Calculated properties

| Crystal | Space group | System | Method | Remark | Result |
|---|---|---|---|---|---|
| Ba3Ti4O9 | R-3m | neutral Vac_{Ba} center (9-fold site), 32-atom cell | DFT-PBEsol | - | density of states within about 0.4 eV of the Fermi level 0.438 states/eV per atom; spin polarisation near the Fermi level 17.10 %; net spin moment of the cell 3.344 μB; largest spin moment on one atom 0.494 μB |
| AlHfNbO6 | P42nm | (100) surface, 7.0 Å film | DFT-PBEsol | - | calculated smallest direct gap 2.447 eV |
| ordered Cd0.2Hg0.2Zn0.6Te(010) surface | Cm | 6.6 Å film | DFT (r2SCAN) | - | electron affinity 3.6 eV |
| BaAuZn2Si(100) surface | I4mm | 8.8 Å film | DFT-PBEsol | - | work function 3.5 eV |
| TiVO4(010) surface | P21/m | 11.0 Å film | mBEEF | - | ionization potential 5.9 eV |
| ordered TiPtGe0.5Si0.5 | R3m | - | hybrid DFT (HSE06) | - | lattice constant a 4.163 Å; lattice constant c 40.82 Å |
| Cu | C2/m | Pt_{Cu} center (site 1 of 2), 1 in 27 | hybrid DFT (HSE06) | doubtful: it includes the strain energy of another functional's geometry | substitution energy -0.9 eV |
| PrZn3P3 | P63/mmc | Au_{Zn} center (3-fold site), 1 in 18 | DFT-PBEsol | - | substitution energy 1.0 eV |
| Bi2O2S | Pnnm | - | DFT (r2SCAN) | - | volume 18 Å³ per atom |
| ordered PbS0.2Te0.8 | R-3m | - | DFT (r2SCAN) | - | energy of formation -0.5 eV per atom |
| ordered PtS1.5Se0.5 | P3m1 | neutral Vac_{Pt} center (site 2 of 4), 36-atom cell, from the pure elements | rVV10 | - | defect formation energy 3.2 eV |
| Cs3RbBa4As2Sb2 | I4mm | - | PET-OMat-S (machine-learned potential) | - | energy of formation -0.7 eV per atom |
| Au4Sn2Bi3(001) surface | C2/m | 8.1 Å film | hybrid DFT (HSE06) | doubtful | density of states within about 0.2 eV of the Fermi level 0.334 states/eV per atom |
| B3AlNAs3 | Amm2 | - | GFN1-xTB (tight binding) | - | hole mass (harmonic mean over directions) 0.244 m_e; shear modulus (Hill average) 93.70 GPa; Young's modulus (Hill average) 230.0 GPa; highest zone-centre vibration of the computed cell 755.5 cm⁻¹; Poisson's ratio (Hill average) 0.227; longitudinal speed of sound in a polycrystal 7.393 km/s |
| SrIrO4 | C2/c | - | DFT (r2SCAN) | - | lattice constant a 5.394 Å; lattice constant b 13.21 Å; lattice constant c 5.028 Å; density 6.378 g/cm³; β of the conventional cell 91.97 ° |
| W2Ir9Pt | P4/mmm | neutral W_{Ir} center (site 3 of 4), 48-atom cell | DFT (r2SCAN) | - | density of states within about 0.4 eV of the Fermi level 0.641 states/eV per atom |